First-principles data

DFT (r2SCAN) gives antiperovskite Mn3IrN a TDDFT absorption depth at 30.4 nm of 17.2 nm, a TDDFT absorption depth at 58.4 nm of 6.0 nm, a reflectance at a wavelength of 30.4 nm from time-dependent density functional theory of 1 % and a reflectance at a wavelength of 58.4 nm from time-dependent density functional theory of 18.1 %.
DFT (r2SCAN) predicts that cubic AgIn5S8 has a TDDFT absorption depth at 30.4 nm of 33.0 nm, a TDDFT absorption depth at 58.4 nm of 15.4 nm, a reflectance at a wavelength of 30.4 nm from time-dependent density functional theory of 0.19 % and a reflectance at a wavelength of 58.4 nm from time-dependent density functional theory of 5.1 %.
DFT (r2SCAN) predicts that LiCaPb (P-6m2) has a TDDFT absorption depth at 30.4 nm of 22.1 nm, a TDDFT absorption depth at 58.4 nm of 83.2 nm, a reflectance at a wavelength of 30.4 nm from time-dependent density functional theory of 0.41 % and a reflectance at a wavelength of 58.4 nm from time-dependent density functional theory of 0.10 %.
DFT (r2SCAN) gives MnC6H2O4N2·2H2O (P-1) a TDDFT absorption depth at 30.4 nm of 22.3 nm, a TDDFT absorption depth at 58.4 nm of 9.6 nm, a reflectance at a wavelength of 30.4 nm from time-dependent density functional theory of 0.74 % and a reflectance at a wavelength of 58.4 nm from time-dependent density functional theory of 6.68 %.
DFT (r2SCAN) predicts that Fe2MoAl (Fm-3m) has a TDDFT absorption depth at 30.4 nm of 10.9 nm, a TDDFT absorption depth at 58.4 nm of 9.9 nm, a reflectance at a wavelength of 30.4 nm from time-dependent density functional theory of 1.3 % and a reflectance at a wavelength of 58.4 nm from time-dependent density functional theory of 17.2 %.
DFT (r2SCAN) predicts that NbP (I41md) has a TDDFT absorption depth at 30.4 nm of 9.2 nm, a TDDFT absorption depth at 58.4 nm of 12.7 nm, a reflectance at a wavelength of 30.4 nm from time-dependent density functional theory of 2.28 % and a reflectance at a wavelength of 58.4 nm from time-dependent density functional theory of 36.7 %.
DFT (r2SCAN) gives Ti3CrAl2 (Cmmm) a TDDFT absorption depth at 30.4 nm of 12.4 nm, a TDDFT absorption depth at 58.4 nm of 29.9 nm, a reflectance at a wavelength of 30.4 nm from time-dependent density functional theory of 0.96 % and a reflectance at a wavelength of 58.4 nm from time-dependent density functional theory of 5.6 %.
DFT (r2SCAN) gives Eu2Os2B2C (C2/m) a TDDFT absorption depth at 30.4 nm of 20.4 nm, a TDDFT absorption depth at 58.4 nm of 10.0 nm, a reflectance at a wavelength of 30.4 nm from time-dependent density functional theory of 1.28 % and a reflectance at a wavelength of 58.4 nm from time-dependent density functional theory of 6 %.